1. K1 O1 S1 Y1 in P2/m: MACE-MPA-0 (machine-learned potential) (remark: doubtful: the cell and its end members may not have kept one structure) formation energy referenced to the R-3m phases of KYS2 and KYO2 132.3 meV/atom